Simulation summary

| formula | symmetry | system | theory | result |
|---|---|---|---|---|
| Al4Sb3As | P-43m | Gd on Al's site, an ordered alloy | r2SCAN+rVV10 | Bader charge of the Gd atom (defect charge 0) 1.60 e |
| rhombohedral barium titanate | - | Gd substituting for Ti ($\mathrm{Gd_{Ti}}$) | r²SCAN | Bader charge of the Gd atom (defect charge +1) 2.13 e; Bader charge of the Gd atom (defect charge -1) 2.12 e |